HSE06 gives a nanosheet of ScSbSeTe2 (-1% uniaxial strain along a shortest lattice vector) (remark: doubtful: the k-points may have missed a band edge, or a crossing of bands) a theoretical Eg of 1.3 eV.
PBE+U gives CdEuGeSe4 (Ama2) a magnetic moment of 1.0 μB/atom.
PBE+D3(BJ) predicts that ordered TiCl1.5I1.5 (Pm) (+2.25% uniaxial strain along [010]) has a lattice parameter a of 6.345 Å, a lattice constant b of 6.066 Å, a c lattice constant of 6.935 Å, a theoretical density of 4.050 g/cm³, an average nearest-neighbor distance of 2.543 Å and a min. I–1NN distance of 2.740 Å.
PBE+U predicts that MoRhV2O8 (C2/m) has a formation energy per atom of -2.0 eV/atom.
PBEsol gives LiSbS3 (R3c) a volume of 20 Å³/atom.
LDA predicts that AlMn6BSb (P-6) (spins ferromagnetic) (remark: doubtful: it includes the strain energy of another functional's geometry) has a formation energy per atom of 0.1 eV/atom.
rev-vdW-DF2 predicts that 4H-SiC (P63mc) (started as P63mc) has a theoretical minimum direct energy gap of 3.367 eV. When SiC (cubic, F-43m) is measured, the smallest direct gap is 6.0 eV (300 K).
PBE gives BaCaO2 (P4/mmm) (remark: without LO-TO splitting) a highest Γ-point phonon frequency of 351 cm-1.
PBE predicts that TaW (Cmmm) has a lattice parameter a of 3.242 Å, a lattice constant b of 4.622 Å, a c lattice constant of 4.549 Å, a theoretical density of 17.77 g/cm³, an average nearest-neighbor distance of 2.793 Å and a min. W–1NN distance of 2.793 Å.
Stillinger-Weber (force field) gives ordered Hg0.5Zn0.5Se0.25S0.25Te0.5 (P3m1) a volume of 27 Å³/atom.
r2SCAN predicts that RuHfN2 (P-3m1) (remark: doubtful) has a formation energy per atom of -0.5 eV/atom.
PBE+D3 gives In3AlAs4 (Pmm2) a theoretical Eg of 0.0 eV.
PBE0@PBE predicts that CdGe2I6 (P-3m1) (+3% biaxial strain in the (0001) plane, other dimensions held) has a theoretical Eg of 3.3 eV.
PBE gives ordered GeS0.5Se0.5 (R-3m) (at 2 GPa) a lattice parameter a of 3.878 Å, a c lattice constant of 18.97 Å, a theoretical density of 5.167 g/cm³, an average nearest-neighbor distance of 2.722 Å, a min. Se–1NN distance of 2.781 Å and a maximum first-shell bond length around selenium of 2.781 Å.
PBEsol predicts that Bi3Na (Pm-3m) (remark: doubtful) has a Fermi-surface average of vF of 8.697 10⁵ m/s.
PBE+D3(BJ) predicts that SnGe3Si2N8 (Pm) (remark: doubtful) has a harmonic mean of the directional hole effective masses of 1.562 m₀.